Simulation summary

With HSE06@PBE, we obtain for GaIn2AlO6 (space group P-6m2, hexagonal) a calculated largest energy gap near the Fermi level of 3.193 eV and a calculated highest occupied to lowest unoccupied eigenvalue gap of 3.193 eV.
With DFT-PBE, we obtain for AlZnScO4 (11-20) (space group R3m, rhombohedral) (t_film = 4.8 Å) a calculated energy band gap of 3.12 eV.
Calculations on Ge3SSeTe (010) (space group Cm, monoclinic) (t_film = 4.0 Å) with DFT-PBE yield a surface energy σ of 0.15 J m-2.
With PBE+D3(BJ), we obtain for Au substituting for Cd in Li2CdPb (space group Fm-3m) (1 in 8) (remark: doubtful) a mean density of states in a window of roughly ±0.4 eV centred on EF of 0.283 states/eV per atom.
With DFT-r2SCAN, we obtain for SnSi7C8 (space group F-43m, cubic) an a of 8.893 angstrom.
Calculations on sodium metathioborate (110) (space group P2_1/c, monoclinic) (t_film = 8.5 Å) with DFT (LDA) yield an ionization potential (IP) of 5.18 eV.
With DFT-PBEsol, we obtain for F_O (next to 1 Si) in SnSiO4 (space group Cmmm, orthorhombic) (+0.8% equibiaxial strain parallel to (001), a {001} plane of the underlying tetragonal lattice, F doping level 25%) an a of 6.329 angstrom, a unit cell dimension b of 6.487 angstrom, a c-axis length of 2.977 angstrom, a mean nearest-neighbor distance dNN of the dopant site of 1.685 angstrom and a relative change in volume per atom of 1.249 %.
With PBE+D3(BJ), we obtain for indium(III) antimonide-I (110) (t_film = 18.8 Å) (remark: doubtful: it includes the strain energy of another functional's geometry) a surface energy σ of 0.53 J m-2.
With DFT (LDA), we obtain for a nanosheet of GaInSeTe (space group Cm, monoclinic) (2 ML) (remark: doubtful) an ionization potential (IP) of 5.20 eV.
With DFT-r2SCAN, we obtain for Sb_Bi in half-Heusler yttrium platinum bismuthide (on 1 of 8 sublattice sites) a ΔE_sub of -0.58 eV.
With PBEsol+D3(BJ), we obtain for BiBaO2Cl (100) (space group Cmcm, orthorhombic) (t_film = 8.7 Å) (remark: doubtful: it includes the strain energy of another functional's geometry) a surface energy σ of 1.22 J m-2.
Calculations on a nanosheet of SbTaS4 with DFT-PBEsol yield an electron work function of 5.54 eV.